Th3Ga3CsTe3 (C2/m, No. 12) was studied in r²SCAN+rVV10, where its density equals 7.15 g/cm³, its energy above competing phases equals 7 meV/atom, its cohesive energy equals 4.77 eV/atom and its states at Fermi level equals 0.20 per eV per atom.
BiSeBr (P-3m1) was studied in rev-vdW-DF2, where its density equals 6.45 g/cm³ and its energy above competing phases equals -19 meV/atom. In the lab, BiSeBr (Pnma) shows a density of 6.94 g/cm³ (298 K, X-ray).